Simulation summary

Q: What does DFT-LDA give for the (10-10) surface of ScNi2Sb (space group P63/mmc) (10.9 Å film)?
A: The computed band gap is 0.0 eV.

Task: estimate the r2SCAN+rVV10 result for the (100) surface of Fe2Co3Ni4 (space group C2/m) (10.0 Å film).
Answer: computed band gap 0.0 eV

Q: What does r2SCAN meta-GGA give for a (101) film of ZrTiAg (about 10 Å thick, with Au for the outermost Ag)?
A: The computed band gap is 0.0 eV.

Q: What does DFT (PBEsol) give for the (112̄0) facet of NaCuBrI (space group P3m1) (8.7 Å thick film)?
A: The computed band gap is 1.9 eV.

Task: estimate the DFT (PBEsol) result for the (101̄0) facet of Mg₃Y₃CuZn₂ (space group P6̄2m) (6.4 Å thick film).
Answer: computed band gap 0.0 eV

Task: estimate the DFT (PBEsol) result for Ba₄Y₄Sb₃As (space group Amm2).
Answer: computed band gap 0.0 eV

Task: estimate the r2SCAN+D3(BJ)-ATM result for SrAu₂AgGe (space group Imm2).
Answer: computed band gap 0.0 eV

Q: What does DFT (PBEsol) give for Na₂SnGeF₄Br₂ (space group Pm)?
A: The computed band gap is 3.3 eV.

Task: estimate the HSEsol result for the (001) facet of ZrInSn (space group Cmcm) (6.2 Å thick film).
Answer: computed band gap 0.0 eV

Task: estimate the HSE06 hybrid DFT result for Ti₂Co₂Pd (space group P4/mbm).
Answer: computed band gap 0.0 eV

Q: What does HISS give for the (112̄0) facet of LaOH (space group R3̄m) (4.0 Å thick film)?
A: The computed band gap is 4.7 eV.

Task: estimate the HISS result for the (100) facet of Pb₅SSe₂Te₂ (space group I4mm) (9.3 Å thick film).
Answer: computed band gap 1.3 eV

Q: What does HSE06 hybrid DFT give for RuPtO4 (space group P21/c) (remark: doubtful)?
A: The computed band gap is 0.4 eV.

Task: estimate the mBEEF result for the (010) facet of MgZn₄Se₄Te (space group Cm) (8.2 Å thick film).
Answer: computed band gap 2.6 eV

Q: What does PBEsol+DMFT give for TiTaN (space group P4/nmm)?
A: The computed band gap is 0.0 eV.

Q: What does DFT (PBEsol) give for zinc-blende SiGe (space group F-43m)?
A: The computed band gap is 0.5 eV.
As measured, Si0.5Ge0.5 (alloy, amorphous) has an optical gap of 1.43 eV (film, hydrogenated a-Si,Ge:H, about 50 at.% Ge, magnetron sputtered, Tauc plot).

Q: What does HISS give for the (110) facet of RbK₂P (space group Fm3̄m) (11.2 Å thick film)?
A: The computed band gap is 0.8 eV.

Task: estimate the HSE12s result for the (101) surface of CaFe2Si2 (space group I4/mmm) (7.2 Å film).
Answer: computed band gap 0.0 eV

Task: estimate the HISS result for the (100) facet of VW₈ (space group I4/mmm) (14.1 Å thick film).
Answer: computed band gap 0.0 eV

Task: estimate the HSE06 hybrid DFT result for the (110) facet of Nb₈In (space group I4/mmm) (6.9 Å thick film).
Answer: computed band gap 0.0 eV

Q: What does mBEEF give for an atomically thin sheet of HgGaTeI (space group P3m1) (3L)?
A: The computed band gap is 0.5 eV.

Task: estimate the HSEsol result for ZrSiO₄ (space group C2/c).
Answer: computed band gap 5.9 eV
In experiments on ZrSiO4 (body-centred tetragonal, I41/amd), the band gap is 6.5 eV (approximate experimental value).

Task: estimate the HSE06 hybrid DFT result for KNaNbOF₅ (space group P4/nmm).
Answer: computed band gap 6.5 eV

Task: estimate the HISS+SOC result for the (001) surface of TlCO2H (space group Pnna) (11.7 Å film).
Answer: computed band gap 4.5 eV

Task: estimate the sX-LDA result for the (001) facet of KICl₂ (space group C2/c) (17.3 Å thick film).
Answer: computed band gap 3.0 eV

Task: estimate the HSE06 hybrid DFT result for the (101̄0) facet of NaLaSe₂ (space group R3̄m) (12.5 Å thick film).
Answer: computed band gap 2.6 eV

Q: What does HSE06 hybrid DFT give for the (110) surface of Au2Ag12In5 (space group C2/m) (13.3 Å film)?
A: The computed band gap is 0.0 eV.

Task: estimate the GAM result for the (010) facet of Cs₂Pb₂STe₂ (space group C2/m) (7.9 Å thick film).
Answer: computed band gap 1.6 eV

Task: estimate the HSE06 hybrid DFT result for the (010) facet of Ca₆O₅F (space group C2/m) (5.1 Å thick film).
Answer: computed band gap 0.0 eV

Task: estimate the HSE06 hybrid DFT result for the (112̄0) facet of Ba₂PdCuP₂ (space group P6̄m2) (4.2 Å thick film).
Answer: computed band gap 0.0 eV

Q: What does r2SCAN0 give for SrCa₃Ge₂S₈ (space group C2)?
A: The computed band gap is 4.2 eV.

Task: estimate the HSE06 hybrid DFT result for Ta3W5 (space group R32).
Answer: computed band gap 0.0 eV